Crystal & Space group & Case & Functional & Result \\
\hline
NbCrP & Pnma & - & r2SCAN & net magnetic moment 0.62 μB/atom \\
InBP$_2$ & P3m1 & - & PET-OMat-S (machine-learned potential) & formation energy 0.15 eV/atom \\
NbWMo$_2$S$_8$ & P3m1 & Bi substituting for Mo (site 2 of 2), 1/6 substitution & PBE+D3(BJ) & lattice constant a 3.251 Å; lattice constant c 23.91 Å; mean distance from the doped site to its 6 nearest neighbours 2.701 Å; change in volume per atom 3.652 % \\
LaYC2I2 & Cm & sheet, 1 layer & PBE+D3(BJ) & density of states within about 0.2 eV of the Fermi level 0.295 states/eV per atom \\